DFT results

Calculations on H₂O* → OH* + H* on Ru(0001) precovered with 6.9 CH₃/nm² (1.02 nm² cell) with optB88-vdW//rev-vdW-DF2 (remark: the same calculation in rev-vdW-DF2 missed its lab check on clean surfaces' barriers; any barrier to entering the layer is left out) yield a transition-state energy referenced to the vapor-phase reactant of 0.17 eV.
With RPBE//rev-vdW-DF2, we obtain for N₂H₄* → NH₂NH* + H*, Ir(111), 2.5 Me-amd nm⁻² precoverage (1.61 nm² cell, Me-amd: N,N'-dimethylacetamidinate) (remark: any barrier to entering the layer is left out) a transition-state energy referenced to the vapor-phase reactant of 0.51 eV.
Calculations on the reaction Rh(CH2CHCHCH2)(Cp)* → Rh(CH2CHCHCH2)* + (Cp)* on Rh(111) precovered with 5.7 NH per nm² (1.57 nm² cell) with optB88-vdW//rev-vdW-DF2 (remark: the same calculation in rev-vdW-DF2 missed its lab check on clean surfaces' barriers) yield a transition-state energy referenced to the vapor-phase reactant of -0.98 eV and a TS energy shift, covered minus clean surface, gas-referenced of 1.84 eV.
Calculations on CH₃CH(CH₃)OH* → CH₃C(CH₃)OH* + H* on Mo(110) precovered with 3.6 PF₃/nm² (1.12 nm² cell) with rev-vdW-DF2 (remark: this method missed its lab check on clean surfaces' barriers; any barrier to entering the layer is left out) yield a transition-state energy referenced to the vapor-phase reactant of -0.41 eV.
With rev-vdW-DF2, we obtain for the reaction Ni(iPr-amd)2* → Ni(CH3CH(CH3)NC(CH3)NC(CH3)CH3)(iPr-amd)* + H* on Al/Ni-terminated NiAl(110) precovered with 8.5 H per nm² (1.64 nm² cell, iPr-amd: N,N'-diisopropylacetamidinate) (remark: this method missed its lab check on clean surfaces' barriers; the barrier may be far too high, as the path may not begin at the reactant's lowest pose; the surface itself rearranges; any barrier to entering the layer is left out) a transition-state energy referenced to the vapor-phase reactant of -0.77 eV.